DFT results

Co₂RhSc₃ [P4/mmm, no. 123] / hybrid DFT (HSE06) (remark: doubtful: it includes the strain energy of another functional's geometry) / formation energy from the elements -0.74 eV/atom
Al2AsSb [R-3m] / hybrid DFT (HSE06) (remark: doubtful: it includes the strain energy of another functional's geometry) / formation energy from the elements -0.13 eV/atom
Cs2TaBrCl3I2 [Fmm2] / hybrid DFT (HSE06) / formation energy from the elements -1.51 eV/atom
Zn₂MgSrGe₂ [P3̄m1, no. 164] / hybrid DFT (HSE06) (remark: doubtful: it includes the strain energy of another functional's geometry) / formation energy from the elements -0.35 eV/atom
CaAl2Te4 [P4/nbm] / GAM / formation energy from the elements -0.31 eV/atom
ScYMg [P4/nmm, no. 129] / PET-MAD-S 1.6 (machine-learned potential) / formation energy from the elements 0.00 eV/atom
Li₃PSe₄ [Pmn2₁, no. 31] / BLYP / formation energy from the elements -0.88 eV/atom
AlTlPo₂ [I4/mcm, no. 140] / DFT-PBEsol / formation energy from the elements -0.23 eV/atom
SnGe2Si5 [P-42m] / DFT (LDA) / formation energy from the elements 0.07 eV/atom
ZrAuInTe₃ [Cmcm, no. 63] / DFT (r2SCAN) / formation energy from the elements -0.58 eV/atom
Ga₇CdMg [Imm2, no. 44] / WC (remark: doubtful: it includes the strain energy of another functional's geometry) / formation energy from the elements -0.03 eV/atom
Al₄GaInSb₂As₄ [Cm, no. 8] / PET-OMAD-S (machine-learned potential) / formation energy from the elements -0.26 eV/atom